Computed values

1. SnPtS3Te in P3m1, no. 156, uniaxial strain ∥ [11-20]: -1.6%: TPSS density of states within about 0.2 eV of the Fermi level 0.265 states/eV per atom
2. CoCu6Al7 in P2/m, no. 10: PBEsol density of states within about 0.4 eV of the Fermi level 0.256 states/eV per atom
3. Fe7Co5PtNi in P4mm, no. 99, 20 GPa: r2SCAN change in volume -8.009 %
4. NbVO5 in P4/nmm, no. 129, uniaxial strain ∥ [001]: +2%: DD-PBE0 theoretical band gap 3.25 eV
5. IFCl2 in P-1: HSE06+D3(BJ) bulk modulus 10 GPa
6. Ga6AlAs6Sb in R3m, no. 160, +1.5% (11-20) biaxial strain: PET-OMat-S+D3(BJ) (machine-learned potential) volume 24.3 Å³/atom
7. NaClF6 in R-3m, no. 166: BEEF-vdW (remark: doubtful) mean electron effective mass 2.73 m_e
8. InAl2B2Sb4As in Imm2, no. 44: optPBE-vdW theoretical band gap 0.34 eV
9. Hf2Co6C in Fm-3m, no. 225, ferromagnetic: r2SCAN net magnetic moment 0.22 μB/atom
10. Ti5Mo4 in P-3m1: PET-OMat-S (machine-learned potential) formation energy -0.08 eV/atom
11. Mo2VS4Se2 in P3m1, no. 156: HSE06+D3(BJ) (remark: doubtful) theoretical band gap 0.89 eV
12. ZrPd3Ge4 in Pm: MACE-MPA-0 (machine-learned potential) (remark: doubtful: it relaxed to a cell whose proportions differ from the given one's by over 8%) volume 17.6 Å³/atom